formula, case, functional, ⁷Li principal hyperfine coupling constant of smallest magnitude [MHz], intermediate-magnitude principal component of the ⁷Li HFC tensor [MHz], A(⁷Li) principal value (largest in magnitude) [MHz]
β-Ga2O3, "lithium–calcium defect pair (Li_Ga–Ca_Ga), charge -2, spin 1/2, on the Ga site with 4 O at a mean 1.84 Å and the Ga site with 6 O at a mean 2.00 Å, about C1 symmetry, nucleus: Li with 4 O at 1.84 to 1.95 Å, part of the defect, 1.95 Å from the atom with the most spin", HSE06 hybrid DFT, 4.73, -5.01, -5.68